First-principles data

We ran HSE06 on a (10-10) slab of SnPd<sub>5</sub> [No. 155] (t<sub>film</sub> = 8.3 Å) (remark: doubtful) and found that its density of states within about 0.2 eV of the Fermi level is 0.497 states/eV per atom.
When a (10-10)-oriented film of Zn<sub>3</sub>PtY<sub>3</sub>Si<sub>2</sub> (with a thickness of about 12 Å, orientation given in the ordered crystal's own axes) is calculated with r²SCAN, the density of states within about 0.2 eV of the Fermi level is 0.435 states/eV per atom.
When a (100) slab of CuKFCl<sub>2</sub> [No. 140] (t<sub>film</sub> = 7.0 Å) is calculated with LDA, the density of states within about 0.2 eV of the Fermi level is 0.195 states/eV per atom.
We ran PBEsol on the (100) surface of Ti3Ru4Al [I4/mmm] (6.4 Å film) and found that its density of states within about 0.2 eV of the Fermi level is 0.793 states/eV per atom.
We ran LDA on a (110) slab of AgZrHf [No. 123] (t<sub>film</sub> = 4.5 Å) and found that its density of states within about 0.2 eV of the Fermi level is 1.344 states/eV per atom.
We ran TASK on LiO<sub>3</sub> [No. 44] and found that its density of states within about 0.2 eV of the Fermi level is 0.192 states/eV per atom and its mean Fermi velocity is 3.469 10⁵ m/s.
We ran r²SCAN on a (100) slab of Ni<sub>2</sub>CeAs<sub>2</sub> [No. 129] (t<sub>film</sub> = 6.3 Å) and found that its density of states within about 0.2 eV of the Fermi level is 1.523 states/eV per atom.
We ran r²SCAN on a (100)-oriented film of NiCoBaP<sub>2</sub> (around 8 Å in thickness) (remark: doubtful) and found that its density of states within about 0.2 eV of the Fermi level is 0.564 states/eV per atom.
We ran BEEF-vdW on Heusler InPd<sub>2</sub>Er and found that its density of states within about 0.2 eV of the Fermi level is 2.130 states/eV per atom, its mean Fermi velocity is 1.908 10⁵ m/s, its spin polarisation near the Fermi level is -75.96 % and its largest spin moment on one atom is 2.550 μB.
When the (110) surface of La3Au2Si4 [C2/m] (7.9 Å film) is calculated with HSE12, the density of states within about 0.2 eV of the Fermi level is 0.198 states/eV per atom.
We ran r²SCAN on a (100) slab of GaPdRhBa<sub>2</sub> [No. 129] (t<sub>film</sub> = 8.9 Å) and found that its density of states within about 0.2 eV of the Fermi level is 0.535 states/eV per atom.
When a (100) slab of Zn<sub>2</sub>Au<sub>2</sub>Mg<sub>3</sub> [No. 65] (t<sub>film</sub> = 10.1 Å) is calculated with HSE06 (remark: doubtful), the density of states within about 0.2 eV of the Fermi level is 0.370 states/eV per atom.
When AlMo<sub>4</sub>Nb<sub>2</sub>Ti [No. 166] is calculated with r²SCAN, the density of states within about 0.2 eV of the Fermi level is 0.900 states/eV per atom.
When a (100)-oriented film of AlPt<sub>2</sub>MgCa (thickness of about 10 Å, with substitution of the outermost Al by In) is calculated with HSE06 (remark: doubtful), the density of states within about 0.2 eV of the Fermi level is 0.345 states/eV per atom.
We ran rev-vdW-DF2 on B2 HfRu [Pm-3m] and found that its density of states within about 0.2 eV of the Fermi level is 0.242 states/eV per atom and its mean Fermi velocity is 6.909 10⁵ m/s.
When the (100) surface of SrTiIr [P4/nmm] (6.4 Å film) is calculated with PBEsol, the density of states within about 0.2 eV of the Fermi level is 1.325 states/eV per atom.